DFT results

| crystal | symmetry | system | method | result |
|---|---|---|---|---|
| monoclinic La-Co-Zn-Cd compound La$_{4}$Co$_{2}$ZnCd$_{2}$ | Pm | - | DFT (PBEsol) | formation energy -0.2 eV/atom |
| Cs2Cu2Cd2Se3S | Cm | - | GW (G₀W₀@PBEsol) | calculated bandgap energy 2.8 eV |
| rhombohedral Cs$_{4}$MgAsP | R3m | - | DFT (PBEsol) | formation energy -0.4 eV/atom |
| RuIn3 | - | (100) film, about 7 Å thick, with Pb for the outermost In | DFT-LDA | D(E) averaged from about 0.2 eV below to about 0.2 eV above E$_{F}$ 0.808 states/eV per atom |